DFT results

When an In atom (neighbours O at 2.04, 2.06, 2.20, 2.25, 2.43 and 2.45 Å; nearest metal Zn at 2.94 Å; 5.48 Å from the defect) at an O vacancy holding one H (charge 0; as H on metal; the missing O was bonded to 3 In and 1 Ga; nearest metals In at 1.8 Å, In at 1.9 Å, In at 2.5 Å, In at 3.3 Å and In at 3.4 Å) in amorphous In-Ga-Zn oxide (In:Ga:Zn = 4:1:1) is calculated with HSE06 on r2SCAN geometries (remark: not checked against measurements; a learned potential made the glass; it may ionize in a larger cell; this method's Ga and In couplings were 30 to 70% too small in two measured radicals; the isotropic part lacks core polarization; this form is never the stable one in HSE06), the isotropic ¹¹⁵In hyperfine coupling is 46.9 MHz, the principal ¹¹⁵In hyperfine value (smallest in size) is 45.1 MHz, the principal ¹¹⁵In hyperfine value (middle in size) is 45.4 MHz and the principal ¹¹⁵In hyperfine value (largest in size) is 50.1 MHz.

When initially bare wurtzite ZnO(10-10) with 6.0 O/nm² each replaced by 2 Cl (1.34 nm² surface cell) is calculated with r2SCAN+rVV10, the mean Bader charge before the modification (surface Zn bonded to 1 Cl of the added atoms) is 1.27 e, the mean Bader charge after the modification (surface Zn bonded to 1 Cl of the added atoms) is 1.27 e, the mean length of the intact back bonds to O before the modification (surface Zn bonded to 1 Cl of the added atoms) is 1.932 Å and the mean length of the intact back bonds to O after the modification (surface Zn bonded to 1 Cl of the added atoms) is 1.972 Å.

When the reaction MoOF4* → MoOF3* + F* on Mo(111) is calculated with RPBE//rev-vdW-DF2 (remark: it probably has a faster way to split), the activation barrier from the adsorbed reactant is 0.11 eV and the energy of the transition state relative to the gas-phase reactant is -3.07 eV.

When the gas-phase dissociative ionization e⁻ + GeClI → GeCl + I⁺ + 2 e⁻ is calculated with ωB97M-V//ωB97X-D3(BJ) (remark: not checked against measurements), the thermochemical threshold energy at 0 K is 12.97 eV.

When an Ag_Hf center in monoclinic hafnium oxide in P21/c (total spin moment of 1 μB in the +2 charge state and 0 μB in the +1 charge state, with a metastable structure in the +1 charge state) is calculated with HISS (remark: such values missed their lab check), the emission width at 0 K (electron capture at charge +2) is 0.54 eV.

When gaseous GaFI (name: fluoroiodogallium) is calculated with ωB97X-D3(BJ), the zero-point energy is 0.063 eV.

When MoO2Cl2 adsorbed on a full inhibitor layer of HCOOH (bound by HCOOH + OH* → CHO2* + H2O; 4.5 per nm²), less one molecule per cell, on a-Al2O3 slab with 7.2 surface OH per nm² (supercell area 1.11 nm², p_gas = 10 Pa) is calculated with transition-state theory on r2SCAN+rVV10 (remark: not checked against measurements; one patch of a glass that a learned potential made; the slab has a lower form; with estimated vibrations), the log10 of the equilibrium fractional coverage by the intact molecule, ignoring reactions (400 °C) is -7.4.

We ran DFT-HSE06 on a nearest-neighbor Si_Ga–O_i pair in InGaZnO4 (IGZO) in P2/m (Ga and Zn ordered in rows, charge 0, spin 1/2, about C1 symmetry, nucleus: O with 2 Ga at 1.86 to 2.10 Å and 2 Zn at 1.93 to 2.01 Å, 4.61 Å from the atom with the most spin) (remark: this charge is never the stable one) and found that its isotropic ¹⁷O hyperfine coupling a is -8.14 MHz, its axial ¹⁷O hyperfine coupling b (A∥ = a + 2b) is -4.07 MHz, its quadrupole coupling eQVzz/h of ¹⁷O is -2.08 MHz, its field-gradient asymmetry η is 0.52, its net spin on the atom (in its Voronoi cell) is 0.022 electrons and its net s spin on the atom (in its PAW sphere) is 0.001 electrons.

We ran r2SCAN-D4/SMD//B3LYP-D4 with 12 explicit outer waters on the binding of the CH2N5⁻ anion to [Hg(H2O)6]²⁺ yielding [Hg(CH3N5)(OH)(H2O)2]⁺ + 3 H2O in water (ligand, in any protonation state: 5-aminotetrazolate) (remark: the same calculation in ωB97M-V/SMD missed its lab check; the method's mean absolute error on like measurements is 1.9 log units) and found that its log10 of the binding constant at 25 °C is 8.0.

When Co2YSi2 in I4/mmm (J ∥ [1-10] on (110), single crystal, Fuchs-Sondheimer-type diffuse surfaces with p = 0) is calculated with r2SCAN + a Boltzmann size-effect model (remark: not checked against measurements; its bulk resistivity comes from a calculation that missed its lab check), the thin-film resistivity at 295 K (5 nm thick) is 29.5 μΩ cm, the thin-film resistivity at 295 K (10 nm thick) is 23.2 μΩ cm and the thin-film resistivity at 295 K (20 nm thick) is 19.7 μΩ cm.

We ran r2SCAN+rVV10 on the reaction SiH3Cl(g) → SiH2Cl* + H* (dissociative adsorption) at facing atoms of two dimer rows (bare Si and bare Si) on clean Si(001)-(2×1) surface (2.36 nm² supercell) (remark: its k-points omit Γ, so the gap may be too wide) and found that its highest occupied level of the slab (before the step, relative to vacuum) is -5.35 eV and its lowest unoccupied level of the slab (before the step, relative to vacuum) is -4.77 eV.

When the gas-phase reaction Al(CH3CH(CH2)CH3)F2 → AlF2 + CH3CH(CH2)CH3 is calculated with a collision-limit estimate on r2SCAN-D4//PBE0-D3(BJ) with Lindemann falloff (remark: not checked against measurements), the log10 of an upper bound on the rate constant in s⁻¹ (300 °C, in 100 Pa of N2) is -8.7.

When AlN (aluminum nitride) in P63mc (wurtzite phase, tensile loading along [0001] at a fixed pressure of −2 GPa, remaining stresses relaxed, stress and strain measured from the hydrostatically loaded crystal) is calculated with DFT-r2SCAN, the strain enthalpy (at 1% tensile strain) is 1.1 meV/atom, the strain enthalpy (at 2.5% tensile strain) is 7.1 meV/atom, the strain enthalpy (at 5% tensile strain) is 28.7 meV/atom, the strain enthalpy (at 7.5% tensile strain) is 64.1 meV/atom, the strain enthalpy (at 10% tensile strain) is 111.7 meV/atom and the strain enthalpy (at 12.5% tensile strain) is 169.0 meV/atom.

We ran optB88-vdW//rev-vdW-DF2 on SiCl3N(CH3)2(ads) on CoSi2(111) with Si termination (remark: the same calculation in rev-vdW-DF2 missed its lab check on binding energies) and found that its harmonic free energy of adsorption at 10 Pa (200 °C) is 0.59 eV, its harmonic free energy of adsorption at 10 Pa (300 °C) is 0.86 eV and its harmonic free energy of adsorption at 10 Pa (400 °C) is 1.13 eV.

When RuO(CH2CHCHCH2) adsorbed on the Ru(0001) surface is calculated with rev-vdW-DF2, the Ru-O bond length within the adsorbate is 1.84 Å.

We ran r2SCAN+rVV10 on AlEt3 adsorbed on amorphous SiO2 with 4.1 Si-CH3 per nm² (intact molecule, surface coverage 0.69 nm^-2) (remark: one small patch, and a learned potential made the glass; at best metastable, as a reacted form is lower in r2SCAN+rVV10) and found that its deformation energy of the surface is 0.14 eV, its deformation energy of the adsorbate is 0.31 eV, its interaction energy of the deformed adsorbate and surface is -1.44 eV and its nonlocal dispersion term of the adsorption energy is -0.48 eV.

We ran r2SCAN on r2SCAN+rVV10 geometries on an O atom (in C5CrO5; bonded to Cr, and to 2 Al and Ni of the surface) of reacted Cr(CO)6 (split into C5CrO5 (on Al and Ni) and CO (on Ni)) on bare NiAl(110) (coverage 1.08 per nm²) (remark: other products may be lower) and found that its Bader charge of O (ground state) is -1.55 e, its Bader charge of O (with the core hole, counting its charge) is -0.97 e and its adsorbate's gain of Bader electrons with the core hole (which overstates the charge transfer) is 0.57.

When a B_i center in ordered Hf0.5Zr0.5O2 in P-1 (atomically ordered alloy) is calculated with DFT-r2SCAN, the Bader charge of the B atom (defect charge +3) is 2.40 e, the Bader charge of the B atom (defect charge +1) is 1.16 e, the Bader charge of the B atom (defect charge 0) is 0.90 e and the Bader charge of the B atom (defect charge -1) is 0.29 e.

We ran B3LYP-D4/C-PCM with 12 explicit outer waters on the uncharged aqueous species [InF2(OH)(H2O)3] (singlet octahedral complex) and found that its mean bond length from In to F is 2.107 Å, its mean bond length from In to hydroxide is 2.104 Å, its mean bond length from In to water is 2.249 Å, its number of hydrogen bonds donated to the outer waters is 7 and its number of hydrogen bonds accepted from the outer waters is 6.

When a Ga atom (neighbours O at 1.82, 1.84 and 1.86 Å; nearest metal Ga at 2.77 Å; 1.89 Å from the defect) at an O vacancy (charge +1; the missing O was bonded to 2 Ga and 1 Zn; nearest metals Ga at 1.9 Å, Ga at 1.9 Å, Zn at 2.6 Å, Ga at 3.1 Å and Ga at 3.3 Å) in amorphous Ga-Zn oxide (Ga:Zn = 5:1) is calculated with LAK on r2SCAN geometries (remark: a learned potential made the glass; this form is never the stable one in HSE06), the net s spin on the atom (in its PAW sphere) is 0.041 electrons, the net p spin on the atom (in its PAW sphere) is 0.076 electrons and the net d spin on the atom (in its PAW sphere) is 0.018 electrons.

When Ge-doped Pbcn HfO2 (25 cat.% Ge) (fully relaxed, single Hf24Ge8O64 SQS) is calculated with r2SCAN+rVV10, the effective coordination number of Ge is 5.7, the mean bond length of Ge is 1.917 Å, the effective coordination number of Hf is 5.8, the mean bond length of Hf is 2.071 Å, the effective coordination number of O is 2.8 and the mean bond length of O is 2.020 Å.

We ran CCSD(T)//ωB97X-D3(BJ) on the gas-phase dissociative ionization e⁻ + GaCl2(NMe2) → GaCl2⁺ + NMe2 + 2 e⁻ (remark: not checked against measurements) and found that its thermochemical threshold energy at 0 K is 11.45 eV.

When the gas-phase oxidative addition Co(CO)3 + NH3 → CoH(NH2)(CO)3 is calculated with transition-state theory with Eckart tunneling on ωB97M-V//ωB97X-D3(BJ) (remark: this method missed its lab check on rates; may be far slower at low pressure), the log10 of the reaction probability per collision (100 °C, high-pressure limit) is -16.6, the log10 of the reaction probability per collision (200 °C, high-pressure limit) is -13.9, the log10 of the reaction probability per collision (300 °C, high-pressure limit) is -12.1 and the log10 of the reaction probability per collision (400 °C, high-pressure limit) is -10.8.

We ran DD-PBE0 on HSE06 geometries on a nearest-neighbor V_As–V_Ga pair in GaAs (gallium arsenide) (charge +1, spin 1/2, about Cs symmetry, nucleus: Ga with 4 As at 2.44 to 2.48 Å, 2.45 Å from the atom with the most spin, mean of 2 alike) (remark: sensitive to the k-mesh; the isotropic part lacks core polarization) and found that its isotropic ⁶⁹Ga hyperfine coupling a is -21.0 MHz and its axial ⁶⁹Ga hyperfine coupling b (A∥ = a + 2b) is 6.38 MHz.

We ran a collision-limit estimate on ωB97M(2)//PBE0-D3(BJ) on the gas-phase reaction Fe(iPr-amd)3 → Fe(iPr-amd)2 + iPr-amd (iPr-amd: N,N'-diisopropylacetamidinato) (remark: not checked against measurements; a ground state's spin is unsure) and found that its log10 of an upper bound on the high-pressure rate constant in s⁻¹ (200 °C) is 2.7, its log10 of an upper bound on the high-pressure rate constant in s⁻¹ (300 °C) is 6.1 and its log10 of an upper bound on the high-pressure rate constant in s⁻¹ (400 °C) is 8.5.

We ran DFT-HSE06 on a H_i center in tellurantimony (antimony telluride) (remark: an unsure finite-size correction; a lower state may be missing; spin-orbit coupling matters here, and is left out; a charge may not be stable; this method missed its lab check) and found that its transition level above valence band (+1/-1) is 0.09 eV and its transition level below conduction band (+1/-1) is 0.34 eV.

When Y,Ta-codoped polar orthorhombic HfO2 (Pca2₁) with 3.12% Y and 3.12% Ta on the cation sites (zero stress, single Hf30YTaO64 SQS cell, homogeneous polarization switching with polar and spacer layers interchanged) is calculated with DFT (LDA) (remark: not checked against measurements; another path to the same state is lower), the switching barrier is 128.8 meV per formula unit.

We ran CCSD(T)//PBE0-D3(BJ) on the gas-phase reaction AlH2Cp → AlH + CpH (remark: the same calculation in ωB97M-V missed its lab check) and found that its reaction enthalpy at 298 K is 189.1 kJ/mol.

We ran optB88-vdW//rev-vdW-DF2 on the decomposition of surface-bound SiFCH3 to surface-bound CH3 and SiF on silicon-terminated C54-TiSi2(111) (remark: not checked against measurements) and found that its reaction energy (each species adsorbed separately) is 0.61 eV.

When a nearest-neighbor Ti_Ga–V_Ga pair in beta-gallium oxide (charge 0, spin 1, on the Ga site with 4 O at a mean 1.84 Å and the Ga site with 4 O at a mean 1.84 Å, about C2h symmetry, nucleus: Ti with 6 O at 1.96 to 1.97 Å, part of the defect, 3.71 Å from the atom with the most spin) is calculated with DD-PBE0 on HSE06 geometries (remark: transition-metal guests' couplings missed their lab check), the isotropic ⁴⁷Ti hyperfine coupling a is 0.08 MHz and the axial ⁴⁷Ti hyperfine coupling b (A∥ = a + 2b) is -0.09 MHz.

We ran DFT-r2SCAN on a Zn atom (bonded to 4 O; 3.82 Å from the defect) at an O vacancy (charge 0; the missing O was bonded to 1 In and 3 Zn; nearest metals Zn at 1.6 Å, Zn at 1.8 Å, In at 1.9 Å, Zn at 3.1 Å and Zn at 3.2 Å) in amorphous In-Zn oxide (In:Zn = 1:3) (remark: not checked against measurements; a learned potential made the glass; it may ionize in a larger cell; with the core hole its sign may differ) and found that its initial-state Zn 1s binding-energy shift (relative to its element's mean in the defect-free film) is 0.15 eV and its initial-state Zn 1s binding-energy shift (relative to the same atom without the defect) is 0.14 eV.

We ran TASK on r2SCAN geometries on ZnO (P63mc) with Hf on 2.78% of the Zn sites (1.2×10²¹ cm⁻³) (periodic array of neutral dopants, at the undoped r2SCAN lattice, no spin-orbit coupling) (remark: the same calculation in HSE06 missed its lab check) and found that its rise of the absorption edge (undoped host with as many electrons in rigid bands) is 1.836 eV, its optical effective mass (undoped host with as many electrons in rigid bands) is 0.543 m_e and its unscreened plasma energy (undoped host with as many electrons in rigid bands) is 2.44 eV.